Computed values

Calculations on the (11-20) surface of BaOsCoO6 (space group P312) (10.2 Å film) with DFT (PBEsol) yield an electron affinity (EA) of 5.34 eV.
With rVV10, we obtain for an isolated sheet of uranyl fluoride (UO2F2) (space group R-3m) (2 layers) an electron affinity (EA) of 6.78 eV.
With r²SCAN+D3(BJ)-ATM, we obtain for the (010) surface of SrMg2O3 (space group Immm) (8.3 Å film) an electron affinity (EA) of 1.36 eV.
With r²SCAN+rVV10, we obtain for an isolated sheet of CaTlI3 (space group P21/m) (3 layers) an electron affinity (EA) of 2.60 eV.